When the reaction PtCl2(CO)2* → PtCl(CO)2* + Cl* on Si-terminated PtSi(011) (axes b < a < c) precovered with 5.7 Cl per nm² (in-plane cell area 1.58 nm²) is calculated with rev-vdW-DF2 (remark: the saddle has no imaginary mode on a rigid slab; the surface itself rearranges; the saddle is mainly another motion than the bond's breaking), the stretched Pt-Cl bond length in the TS geometry (bond breaking) is 3.29 Å, the net QTAIM charge on the adsorbate in the transition state is -1.16 e and the ΔZPE‡ (forward) is -0.02 eV.